Calculated properties

compound	symmetry	theory	calculated band gap [eV]
Ca2P2S6	C2/m	HSE06	3.64
SrBiSbO6	P-31c	HSE06	3.32
monoclinic Ba5 O15 Sc1 Ti4	Cm	HSE06	0.00
orthorhombic Mn1 Ni2 P1	Pnma	r2SCAN	0.00
Ca2Sc3Sb4	P21/c	r2SCAN+rVV10	0.00
triclinic C<sub>24</sub>H<sub>18</sub>N<sub>10</sub>O<sub>10</sub>	P-1	r2SCAN+rVV10	1.93
tetragonal Ba2 F1 Fe1 O3	P4/nmm	HSE06	3.81
orthorhombic K2 Pd1 S2	Immm	HSE06	2.23
Ba2HgO2At2	C2/m	r2SCAN+rVV10	2.95
LiTl2MnBr5	Cmc21	HSE06	3.32
tetragonal Ag2 Au1 S4 V1	I-42m	r2SCAN	0.00
rhombohedral Fe1 La2 Li1 O6	R-3	HSE06	2.67